Task: estimate the transition-state theory on optB88-vdW//r2SCAN+rVV10 result for the reaction Ru(chd)(CO)2* + H2 → RuH(CO)2(chd·H)* on amorphous SiO2 with 4.1 OH per nm², carrying the product of Ru(chd)(CO)3 → Ru(chd)(CO)2* + CO (1.45 nm² cell, gas at 10 Pa) (remark: not checked against measurements; one patch of a glass that a learned potential made; the precursor's own reaction is doubtful; the slab has a lower form; with estimated vibrations).
Answer: log10 of the surface reaction rate constant relative to the adsorbed state, k in s⁻¹, T = 250 °C -3.8

Q: What does B2GP-PLYP-D3(BJ)//ωB97X-D3(BJ) give for the gas-phase dissociation EtC≡CEt → CH3CH2CC + C2H5 (parent molecule: 3-hexyne) (remark: not checked against measurements)?
A: The dissociation energy at 0 K is 5.34 eV.